First-principles data

| compound | system | functional | remark | result |
|---|---|---|---|---|
| uncovered (0001) face of cobalt | C atom (in C4H9S; bonded to 2 H, C and S) of reacted BuSH (split into C4H9S (on Co) and H (on Co)), adsorbate coverage of 1.19 per nm² | r²SCAN ΔSCF on r²SCAN+rVV10 geometries | its lab check passed, but had no case like this; other products may be lower | EB(C 1s) (EF = 0, calibrated to one experimental line) 284.69 eV |
| amorphous indium gallium zinc oxide with an atomic ratio of In:Ga:Zn = 2:1:1 | In atom (with a share of the trapped electrons; neighbours O at 2.11, 2.17, 2.20 and 2.21 Å; nearest metal In at 2.86 Å; 3.76 Å from the defect) at an O vacancy holding one H (charge -1; as H on metal; the missing O was bonded to 1 In and 2 Ga; nearest metals Ga at 1.9 Å, In at 2.0 Å, Ga at 2.7 Å, Zn at 3.1 Å and Zn at 3.3 Å) | r²SCAN ΔSCF | not checked against measurements; a learned potential made the glass; it may ionize in a larger cell; metals trap two of the electrons, and in HSE06 such forms are almost never as stable as charge +1; without the cell's charged background, about 0.2 eV higher per unit of positive charge | In 3d BE shift vs. mean In BE of the defect-free film -0.60 eV |